- α-Al2O3 [R-3c], Ca on Al's site next to Hf on Al's site, in its lowest form at each charge: r²SCAN (remark: the supercell may bias an open shell's anisotropy; not checked against measurements) dE_f/dε_∥ ((001) biaxial strain, tension positive, charge state +1, EF = E_VBM) -567 meV/%, strain derivative of the defect formation energy for uniaxial stress along [100] (tensile strain positive), charge state +1, EF at the VBM, minimum over defect orientations -225 meV/%, max ∂E_form/∂ε for [100] uniaxial stress, tension positive, maximum taken over orientations, charge state q = +1, εF = VBM -183 meV/%
- m-hafnium dioxide, C-Ca pair (C(O)–Ca(Hf)), lowest-energy structure taken separately for each charge: HSE06 (remark: the supercell may bias an open shell's anisotropy; not checked against measurements) rate of change of formation energy with (001) in-plane biaxial tensile strain at charge 0 -187 meV/%, strain derivative of the defect formation energy under uniaxial tension along [100], charge state 0 -123 meV/%